First-principles data

Formula; Symmetry; System; Functional; Remark; Result
YLuGe₂O₇; C2; -; MACE-MPA-0 (machine-learned potential); doubtful: the cells may differ in a second way, such as a distortion that only some of them made, so their differences needn't come from the stated change; maximum zone-centre phonon frequency ω_max of the modelled cell 851.3 1/cm
CdHg3Te4; I-42m; +4.5% shear strain between [001] and [110]; HSE06; -; calculated min. direct gap 0.241 eV